DFT results

[hybrid DFT (HSE06)] Cl-substituted N site in an a-HfO2 layer stack contacted by TiN(001) electrodes, in the electrode's outer plane at interface 1, at a site bonded to 5 Ti, 8.6×10¹³ per cm² (remark: one site in one model; only its sign was checked against measurements): shift in electron barrier height (positive if the EWF increases) = -0.03 eV
[DFT (r2SCAN)] Sc in place of Al in the a-Al2O3 stack between Mo(110) electrodes, with an added 6.2 O/nm², 2.4 Å from the electrode's outer plane at interface 1, at a site bonded to 5 O, 8.9×10¹³ per cm² (remark: one site in one model; only its sign was checked against measurements): shift in electron barrier height (positive if the EWF increases) = 0.05 eV